Simulation summary

Calculations on zincblende BeTe (+2.4% (110) biaxial strain, out-of-plane dimension fixed) with vdW-DF3-opt1 yield an energy difference ΔE with respect to the unstrained lattice of 10.81 meV atom⁻¹ and a direction-averaged in-plane stress σip (positive for tension) of 3.272 GPa.